Computed values

Calculations on a 3-atom Mo cluster on bare monoclinic WO3(001) (lowest form found, unreacted with the surface) with rev-vdW-DF2 (remark: the same calculation in r2SCAN+rVV10 missed its lab check; may include a change of the surface itself; an atom lies within the surface; rests on an intact structure that is metastable against reacting with the surface; a cluster reacted with the surface in this method) yield an energy per atom relative to the bulk metal of 1.70 eV and a binding energy per atom against free atoms (positive if bound) of 5.06 eV.

Calculations on the Ag_6 cluster on α-cristobalite SiO$_2$(101) (2.4 OSiMe3/nm², 2.4 OH/nm²) (lowest-energy structure found, unreacted with the surface) with DFT (PBEsol) (remark: the same calculation in r2SCAN+rVV10 missed its lab check; may include a change of the surface itself; an atom lies within the surface; a lower flat form between the capping groups may have been missed; a cluster changed between flat and heaped in this method; the flat form isn't level) yield an energy per atom relative to the bulk metal of 1.35 eV, a binding energy per atom against free atoms (positive if bound) of 1.73 eV, an energy to split into adsorbed clusters of 4 and 2 atoms of 1.76 eV and an energy to split into adsorbed clusters of 3 and 3 atoms of 2.67 eV.

With r²SCAN+rVV10, we obtain for Zn_6 on clean InP(110) (lowest-energy structure found, unreacted with the surface) (remark: this method missed its lab check; the flat form isn't level) an energy per atom relative to the bulk metal of 0.50 eV, a binding energy per atom against free atoms (positive if bound) of 1.18 eV, an energy to split into adsorbed clusters of 4 and 2 atoms of 0.61 eV and an energy to split into adsorbed clusters of 3 and 3 atoms of 0.06 eV.

Calculations on a 2-atom Pd cluster on TiN(111) capped by 1 ML O occupying the N sites of the following layer (lowest-energy structure found, unreacted with the surface) with r²SCAN+rVV10 (remark: this method missed its lab check; this method wrongly makes the bulk metal magnetic; an idealized termination) yield an energy per atom relative to the bulk metal of 2.48 eV.

Calculations on Ni_4 on bare Si(100)-p(2×2) with tilted (buckled) dimers (lowest-energy structure found, unreacted with the surface) with rev-vdW-DF2 (remark: the same calculation in r2SCAN+rVV10 missed its lab check; an atom lies within the surface; the lowest form lies wholly beneath the top layer; rests on an intact structure that is metastable against reacting with the surface; the flat form may be barely stable, or a saddle; the flat form isn't level) yield an energy per atom relative to the bulk metal of 0.01 eV.

Calculations on a 2-atom Pd cluster on β-Si$_3$N$_4$(10$\bar{1}$0) with 4.5 NH$_2$ and 4.5 NH per nm² (lowest-energy structure found, unreacted with the surface) with rev-vdW-DF2 (remark: the same calculation in r2SCAN+rVV10 missed its lab check) yield an energy per atom relative to the bulk metal of 2.12 eV and a binding energy per atom against free atoms (positive if bound) of 1.90 eV.

With r²SCAN+rVV10, we obtain for a cluster of 5 Ta atoms on a MoTe$_2$ monolayer (lowest-energy structure found, unreacted with the surface) (remark: this method missed its lab check) an energy per atom relative to the bulk metal of 3.07 eV and a binding energy per atom against free atoms (positive if bound) of 5.24 eV.

With rev-vdW-DF2, we obtain for Co_6 on clean rutile TiO$_2$(110) (lowest-energy structure found, unreacted with the surface) (remark: the same calculation in r2SCAN+rVV10 missed its lab check; another search's cluster is lower in this method; depends on the slab's thickness) an energy per atom relative to the bulk metal of 1.61 eV and a binding energy per atom against free atoms (positive if bound) of 3.56 eV.